DFT results

PdNi2Se2 (space group C2/m), neutral vacancy on the Pd sublattice (site 1 of 3), 40-atom cell, chemical potentials of the pure elements; PET-OMat-S (machine-learned potential); energy of formation 0.40 eV
ScTl2BiSe4 (space group P2/m), neutral Bi-on-Tl antisite (site 1 of 2), 32-atom cell, from the pure elements; GGA-PBEsol; energy of formation 1.77 eV